DFT results

Calculations on Nb on Hf's site in a stack of monoclinic HfO2(010) between Mo(110) electrodes with 5.6 more O per nm² (3.2 Å from the electrode's outer plane at interface 1, in the monoclinic HfO2, at a site bonded to 7 O, 9.4×10¹³ per cm²) with DFT (PBEsol) (remark: one site in one model) yield a number of electrons transferred from the defect to the electrode (Bader) of 0.28 and a Bader charge of the Nb atom of 2.66 e. Calculations on the Al_Hf substitutional defect in the Ti3AlC(001)/m-HfO2(001)/Ti3AlC(001) heterostructure (at interface 1, 2.8 Å from the electrode's outer plane, bonded to 6 O, 7.5×10¹³ per cm²) with LAK (remark: one site in one model) yield a number of electrons transferred from the defect to the electrode (Bader) of -0.13 and a Bader charge of the Al atom of 2.58 e. Calculations on an O vacancy in a stack of amorphous HfO2 between TiN(111) electrodes with 5.2 more O per nm² (1.6 Å from the electrode's outer plane at interface 2, at a site bonded to 3 Hf + 3 Ti, 8.6×10¹³ per cm²) with LAK (remark: one site in one model) yield a number of electrons transferred from the defect to the electrode (Bader) of 0.55. With DFT (PBEsol), we obtain for Mo on Al's site in a stack of amorphous Al2O3 between Mo(110) electrodes with 6.2 more O per nm² (1.9 Å from the electrode's outer plane at interface 1, at a site bonded to 5 O, 8.9×10¹³ per cm²) (remark: one site in one model; includes another atom's leaving its site) a number of electrons transferred from the defect to the electrode (Bader) of -0.23 and a Bader charge of the Mo atom of 1.21 e. With LAK, we obtain for the La_Zr substitutional defect in the TiN(001)/m-ZrO2(010)/TiN(001) heterostructure with 5.5 O/nm² in excess (at interface 1, 2.8 Å from the electrode's outer plane, bonded to 7 O, 9.2×10¹³ per cm²) (remark: one site in one model) a number of electrons transferred from the defect to the electrode (Bader) of -0.23 and a Bader charge of the La atom of 2.18 e. With HSE06 hybrid DFT, we obtain for an O vacancy in an W(110)/amorphous HfO2/W(110) stack with 6.2 more O per nm² (1.5 Å from the outermost atomic plane of the electrode at interface 1, coordinated by 1 Hf and 2 W, 8.8×10¹³ cm⁻²) (remark: one site in one model) a number of electrons transferred from the defect to the electrode (Bader) of 0.98. Calculations on interstitial F in a stack of orthorhombic Hf0.5Zr0.5O2 between TiN(111) electrodes with 5.6 more O per nm² (7.9 Å from the electrode's outer plane at interface 1, in the orthorhombic Hf0.5Zr0.5O2, 6.3×10¹³ per cm²) with LAK (remark: one site in one model) yield a number of electrons transferred from the defect to the electrode (Bader) of -0.37 and a Bader charge of the F atom of -0.81 e. With HSE06 hybrid DFT, we obtain for substitutional N at the O site in an amorphous HfO2 stack between TaN(001) electrodes (amorphous HfO2 region, 8.2 Å away from the last atomic plane of the electrode at interface 1, bonded to 3×Hf, 8.0×10¹³ cm⁻²) (remark: one site in one model) a number of electrons transferred from the defect to the electrode (Bader) of -0.03, a length of the shortest bond formed by the N atom, with Hf of 1.96 Å and a Bader charge of the N atom of -1.69 e. Calculations on H-for-O substitution in the TiN(001)/a-Al2O3/TiN(001) stack (excess O: 5.2 nm⁻²) (1.8 Å from the outermost atomic plane of the electrode at interface 1, coordinated by 2 Al and 1 Ti, 8.6×10¹³ cm⁻²) with LAK (remark: one site in one model) yield a number of electrons transferred from the defect to the electrode (Bader) of 0.42 and a Bader charge of the H atom of -0.76 e. Calculations on Al on Hf's site in a stack of amorphous HfO2 and amorphous SiO2 between TiN(001) electrodes with 1.7 more O per nm² (site 2.4 Å from the electrode's outer plane (interface 1, amorphous HfO2), 1 N + 6 O neighbours, 8.6×10¹³ /cm²) with r2SCAN meta-GGA (remark: one site in one model) yield a number of electrons transferred from the defect to the electrode (Bader) of -0.38, a length of the shortest bond formed by the Al atom, with O of 1.83 Å and a Bader charge of the Al atom of 2.58 e. With DFT (PBEsol), we obtain for F on O's site in a stack of amorphous Ta2O5 between TiN(001) electrodes with 5.2 more O per nm² (2.0 Å from the electrode's outer plane at interface 1, at a site bonded to 1 Ta + 1 Ti, 8.6×10¹³ per cm²) (remark: one site in one model) a number of electrons transferred from the defect to the electrode (Bader) of 0.31 and a Bader charge of the F atom of -0.73 e. With HSE06 hybrid DFT, we obtain for O_i in an amorphous-SiO2 stack bounded by Mo(110) electrodes, with 1.8 more O atoms per nm² (1.2 Å from the outermost electrode layer at interface 1, areal density 8.9×10¹³ cm⁻²) (remark: one site in one model) a number of electrons transferred from the defect to the electrode (Bader) of -1.06 and a Bader charge of the O atom of -1.13 e. Calculations on substitutional La at the Al site in an amorphous Al2O3 stack between W(110) electrodes with 6.2 extra O/nm² (amorphous Al2O3 region, 9.5 Å away from the last atomic plane of the electrode at interface 1, bonded to 5×O, 8.8×10¹³ cm⁻²) with r2SCAN meta-GGA (remark: one site in one model; unstable Bader basins) yield a number of electrons transferred from the defect to the electrode (Bader) of 0.01 and a Bader charge of the La atom of 2.15 e. Calculations on Cl-for-O substitution in the TaN(001)/a-Al2O3/TaN(001) stack (excess O: 4.8 nm⁻²) (2.0 Å from the outermost atomic plane of the electrode at interface 1, coordinated by 2 Al and 1 Ta, 8.0×10¹³ cm⁻²) with DFT (PBEsol) (remark: one site in one model) yield a number of electrons transferred from the defect to the electrode (Bader) of 0.42 and a Bader charge of the Cl atom of -0.78 e. With HSE06 hybrid DFT, we obtain for an O vacancy in a stack of orthorhombic Hf0.5Zr0.5O2 between W(001) electrodes (1.9 Å from the outermost atomic plane of the electrode at interface 2, coordinated by 1 W and 2 Zr, 7.5×10¹³ cm⁻²) (remark: one site in one model) a number of electrons transferred from the defect to the electrode (Bader) of 0.57.